First-principles data

Calculations on orthorhombic Y$_3$AgPd$_2$Si$_2$Ge (#38) with LDA (remark: doubtful: it includes the strain energy of another functional's geometry) yield an energy of mixing from Y3Ag3Si2Ge and Y3Pd3Si2Ge in the P-62m structure of 6.387 meV/atom.